{"formula": "gas-phase dissociative ionization e⁻ + SnMe(OMe) → SnMe⁺ + OCH3 + 2 e⁻", "xc": "ωB97M-V//ωB97X-D3(BJ)", "remark": "not checked against measurements", "thermochemical threshold at 0 K [eV]": 10.04}
{"formula": "the gas-phase dissociative electron attachment e⁻ + CH2FCHF2 → CHF2 + CH2F⁻", "case": "parent molecule: 1,1,2-trifluoroethane", "xc": "B2GP-PLYP-D3(BJ)//ωB97X-D3(BJ)", "remark": "not checked against measurements", "thermochemical threshold at 0 K [eV]": 3.78}
{"formula": "dissociative attachment of a free electron to HfOBr₂ (gas phase, products HfBr₂⁻ and O)", "xc": "ωB97M-V//ωB97X-D3(BJ)", "remark": "not checked against measurements", "thermochemical threshold at 0 K [eV]": 5.81}
{"formula": "the gas-phase dissociative electron attachment e⁻ + IrH2F2 → IrH2F + F⁻", "xc": "PBE0-D3(BJ)//ωB97X-D3(BJ)", "remark": "not checked against measurements", "thermochemical threshold at 0 K [eV]": 0.92}
{"formula": "the gas-phase dissociative electron attachment e⁻ + YCl2(NEtMe) → YCl2 + NEtMe⁻", "xc": "PBE0-D3(BJ)//ωB97X-D3(BJ)", "remark": "not checked against measurements", "thermochemical threshold at 0 K [eV]": 3.17}
{"formula": "dissociative attachment of a free electron to ZrCl(NH₂) (gas phase, products Zr(NH₂)⁻ and Cl)", "xc": "r²SCAN-D4//ωB97X-D3(BJ)", "remark": "not checked against measurements; a ground state's spin is unsure", "thermochemical threshold at 0 K [eV]": 4.83}
{"formula": "the gas-phase dissociative electron attachment e⁻ + P(vinyl)3 → P(vinyl)2⁻ + C2H3", "xc": "r²SCAN-D4//ωB97X-D3(BJ)", "remark": "not checked against measurements", "thermochemical threshold at 0 K [eV]": 1.45}
{"formula": "gas-phase dissociative ionization e⁻ + BH2(NMe2) → BH2⁺ + NMe2 + 2 e⁻", "xc": "PBE0-D3(BJ)//ωB97X-D3(BJ)", "remark": "not checked against measurements", "thermochemical threshold at 0 K [eV]": 13.94}
{"formula": "electron-impact cracking of HfHF₃ gas to HfF₃⁺ + H + 2e⁻", "xc": "B2GP-PLYP-D3(BJ)//ωB97X-D3(BJ)", "remark": "not checked against measurements", "thermochemical threshold at 0 K [eV]": 11.38}
{"formula": "gas-phase dissociative electron attachment e⁻ + TiCp(NH2) → Ti(NH2)⁻ + Cp", "xc": "PBE0-D3(BJ)//ωB97X-D3(BJ)", "remark": "not checked against measurements", "thermochemical threshold at 0 K [eV]": 3.74}
{"formula": "gas-phase dissociative electron attachment e⁻ + PCl2(OiPr) → PCl(OiPr)⁻ + Cl", "xc": "CCSD(T)//ωB97X-D3(BJ)", "remark": "not checked against measurements", "thermochemical threshold at 0 K [eV]": 2.43}
{"formula": "the gas-phase dissociative electron attachment e⁻ + GeCl2(NH2) → GeCl(NH2) + Cl⁻", "xc": "ωB97M-V//ωB97X-D3(BJ)", "remark": "not checked against measurements", "thermochemical threshold at 0 K [eV]": -1.70}
{"formula": "gas-phase ion-pair dissociation e⁻ + MoOCl₄ → MoOCl₃⁺ + Cl⁻ + e⁻", "xc": "CCSD(T)//ωB97X-D3(BJ)", "remark": "not checked against measurements; some of this molecule's thresholds have a large triples correction", "thermochemical threshold at 0 K [eV]": 7.12}
{"formula": "electron-impact cracking of TaCl₃Br₂ gas to TaCl₃Br⁺ + Br + 2e⁻", "xc": "PBE0-D3(BJ)//ωB97X-D3(BJ)", "remark": "not checked against measurements", "thermochemical threshold at 0 K [eV]": 10.02}
{"formula": "the gas-phase dissociative electron attachment e⁻ + Te(CF3)Cl → Te(CF3) + Cl⁻", "xc": "ωB97M-V//ωB97X-D3(BJ)", "remark": "not checked against measurements", "thermochemical threshold at 0 K [eV]": -1.04}
{"formula": "dissociative electron ionisation of an isolated InCl₃(OH₂) molecule into InCl₃⁺, neutral H₂O and 2 outgoing electrons", "xc": "r²SCAN-D4//ωB97X-D3(BJ)", "remark": "not checked against measurements", "thermochemical threshold at 0 K [eV]": 11.60}
{"formula": "electron-impact cracking of FeCl(CO) gas to Fe(CO)⁺ + Cl + 2e⁻", "xc": "r²SCAN-D4//ωB97X-D3(BJ)", "remark": "not checked against measurements", "thermochemical threshold at 0 K [eV]": 11.92}
{"formula": "gas-phase dissociative ionization e⁻ + InCl(NMe2)2 → In(NMe2)2⁺ + Cl + 2 e⁻", "xc": "ωB97M-V//ωB97X-D3(BJ)", "remark": "not checked against measurements; a ground state's spin is unsure", "thermochemical threshold at 0 K [eV]": 10.46}
{"formula": "Al–Cl bond cleavage on electron attachment to gas-phase AlCl giving Cl⁻ and neutral Al", "xc": "PBE0-D3(BJ)//ωB97X-D3(BJ)", "remark": "not checked against measurements", "thermochemical threshold at 0 K [eV]": 1.58}
{"formula": "gas-phase ion-pair formation e⁻ + W(NtBu) → W⁻ + NtBu⁺ (rearranged) + e⁻", "xc": "ωB97M-V//ωB97X-D3(BJ)", "remark": "not checked against measurements", "thermochemical threshold at 0 K [eV]": 10.30}
{"formula": "gas-phase dissociative ionization e⁻ + GaMe2(NMe2) → GaMe2 + NMe2⁺ + 2 e⁻", "xc": "r²SCAN-D4//ωB97X-D3(BJ)", "remark": "not checked against measurements; a ground state's spin is unsure; the ion is taken intact, though it has a lower isomer", "thermochemical threshold at 0 K [eV]": 11.79}
{"formula": "gas-phase dissociative electron attachment e⁻ + LaEtCl2 → LaCl2⁻ + C2H5", "xc": "CCSD(T)//ωB97X-D3(BJ)", "remark": "not checked against measurements", "thermochemical threshold at 0 K [eV]": 1.28}
{"formula": "gas-phase ion-pair formation e⁻ + CpH → Cp⁺ + H⁻ + e⁻", "case": "parent molecule: cyclopentadiene", "xc": "CCSD(T)//ωB97X-D3(BJ)", "remark": "not checked against measurements", "thermochemical threshold at 0 K [eV]": 11.16}
{"formula": "gas-phase ion-pair formation e⁻ + InF3(py) → InF2(py)⁺ + F⁻ + e⁻", "case": "py: pyridine", "xc": "PBE0-D3(BJ)//ωB97X-D3(BJ)", "remark": "not checked against measurements", "thermochemical threshold at 0 K [eV]": 8.30}
{"formula": "gas-phase dissociative electron attachment e⁻ + Si(vinyl)F2 → SiF2 + C2H3⁻", "xc": "ωB97M-V//ωB97X-D3(BJ)", "remark": "not checked against measurements", "thermochemical threshold at 0 K [eV]": 1.22}
{"formula": "electron-impact cracking of SiH₃(NCO) gas to SiH₂(NCO)⁺ + H + 2e⁻", "xc": "ωB97M-V//ωB97X-D3(BJ)", "remark": "not checked against measurements", "thermochemical threshold at 0 K [eV]": 11.37}
{"formula": "dissociative electron ionisation of an isolated SiCl(NCO) molecule into SiCl⁺, neutral NCO and 2 outgoing electrons", "xc": "PBE0-D3(BJ)//ωB97X-D3(BJ)", "remark": "not checked against measurements", "thermochemical threshold at 0 K [eV]": 12.11}
{"formula": "dissociative attachment of a free electron to HC₃N (gas phase, products CHCC⁻ and N)", "case": "parent molecule: cyanoacetylene", "xc": "CCSD(T)//ωB97X-D3(BJ)", "remark": "not checked against measurements; a ground state's spin is unsure", "thermochemical threshold at 0 K [eV]": 6.48}
{"formula": "the gas-phase dissociative ionization e⁻ + WF5(NEtMe) → WF4(NEtMe) + F⁺ + 2 e⁻", "xc": "ωB97M-V//ωB97X-D3(BJ)", "remark": "not checked against measurements", "thermochemical threshold at 0 K [eV]": 21.79}
{"formula": "dissociative attachment of a free electron to InHF₂ (gas phase, products InF₂⁻ and H)", "xc": "ωB97M-V//ωB97X-D3(BJ)", "remark": "not checked against measurements", "thermochemical threshold at 0 K [eV]": -0.23}
{"formula": "gas-phase dissociative ionization e⁻ + Ga(OiPr) → Ga⁺ + OiPr + 2 e⁻", "xc": "PBE0-D3(BJ)//ωB97X-D3(BJ)", "remark": "not checked against measurements", "thermochemical threshold at 0 K [eV]": 10.02}
{"formula": "dipolar dissociation (DD) channel e⁻ + Co(SiH₃)(CO) → [SiH₃]⁻ + [Co(CO)]⁺ + e⁻ (gas phase)", "xc": "PBE0-D3(BJ)//ωB97X-D3(BJ)", "remark": "not checked against measurements", "thermochemical threshold at 0 K [eV]": 8.21}